Calculated properties

(010) PtPd5 surface (space group C2/m), 4.1 Å thick by PBEsol => specific surface energy 2.02 J/m^2
(100) BaPd2InGe surface (space group P4/nmm), 4.5 Å thick by PBEsol => specific surface energy 0.80 J/m^2
Fe5Co2Pt2Ni (space group P4mm), (110) surface, 5.7 Å film by MACE-MPA-0 (machine-learned potential) => specific surface energy 2.12 J/m^2
(001) InAlPSb surface (space group P2_1/m), 9.7 Å thick by PET-OMAD-S (machine-learned potential) => specific surface energy 0.29 J/m^2